| crystal | space group | system | functional | remark | result | experimental value |
|---|---|---|---|---|---|---|
| Cd6S2Se3Te | Cm | -1.6% equibiaxial strain in (001) | MACE-MPA-0 (machine-learned potential) | - | strain energy 2.470 meV atom⁻¹; mean in-plane stress (negative in compression) -0.832 GPa | - |
| Mo2Sr2CP2 | C2/m | -1% equibiaxial strain in (100) | DFT-LDA | - | density of states within about 0.2 eV of the Fermi energy 0.659 states/eV per atom | - |
| BiAu3O6 | Cmmm | - | MS-B86bl | - | density of states within about 0.2 eV of the Fermi energy 0.469 states/eV per atom | - |
| RuHfSi | P-62m | - | DFT (PBEsol) | - | density of states within about 0.2 eV of the Fermi energy 0.425 states/eV per atom | - |
| C15 Cr2Nb | - | - | rVV10 | - | density of states within about 0.2 eV of the Fermi energy 1.193 states/eV per atom | - |
| CBr3F3Ge | C2/m | - | vdW-DF-cx | - | calculated band gap 3.47 eV | - |
| beta-PtTi | - | - | DFT (PBEsol) | doubtful: two programs disagree under PBEsol | power reflection coefficient at 589 nm 34.94 %; refractive index at 589 nm 1.772; refractive index at 193 nm 1.972; extinction coefficient at 193 nm 2.055 | - |
| CsSbTe2 | R3m | +3.6% shear strain between [0001] and [11-20] | DD-RSH-CAM | - | calculated direct gap E_g,dir 1.625 eV | - |
| cyclododecasulfur (sulphur) | - | +3% equibiaxial strain in (001) | GW (G₀W₀@r2SCAN) | - | calculated band gap 3.85 eV | unstrained S (Fddd): band gap 2.65 eV (direct) |
| PdTa2 | I4/mcm | lattice parameters set to Ta2Ni values | DFT-LDA | - | calculated band gap 0.00 eV | - |
| Y2Cu2Al | Cmmm | - | BEEF-vdW | - | density of states within about 0.2 eV of the Fermi energy 0.746 states/eV per atom | - |
| Cu7MgO8 | Cm | - | DFT-LDA | doubtful: it includes the strain energy of another functional's geometry | formation energy per atom -0.83 eV per atom | - |
| LaCeCu2Sn2 | P-6m2 | - | MACE-MPA-0 (machine-learned potential) | without LO-TO splitting | ω_max(Γ) 171 cm-1 | - |
| Cr10W | C2/m | -0.5% equibiaxial strain in (010) | r2SCAN meta-GGA | - | density of states within about 0.4 eV of the Fermi energy 0.658 states/eV per atom; strain energy 1.108 meV atom⁻¹; mean in-plane stress (negative in compression) -3.068 GPa | - |
| AuCs5Cl4 | C2/m | - | WC | - | harmonic mean of the directional hole effective masses 4.508 m0 | - |
| Ge2ZnO2Cl2 | C2/m | - | r2SCAN+rVV10 | doubtful: two programs disagree under rev-vdW-DF2 | m_e* 0.63 m0 | - |